Computed values

Compound  Functional  Remark  Exchange rate per path with a surface atom at 25 °C [s⁻¹]  Exchange rate per path with a surface atom at 100 °C [s⁻¹]  Exchange rate per path with a surface atom at 250 °C [s⁻¹]  Exchange rate per path with a surface atom at 400 °C [s⁻¹]
single chromium atom on the (100) face of gold  transition-state theory on r2SCAN+rVV10  this method missed its lab check on barriers; the prefactor is assumed, and may be tenfold off  2e+07  2.3e+08  3.8e+09  1.8e+10
single silicon atom on the (100) face of aluminum  transition-state theory on r2SCAN+rVV10  this method missed its lab check on barriers; the prefactor is assumed, and may be tenfold off  240  28000  6.6e+06  1.4e+08